Simulation summary

- PtPd3Ge2Si2 (space group Pm): PET-MAD-S 1.6 (machine-learned potential) bulk modulus 141 GPa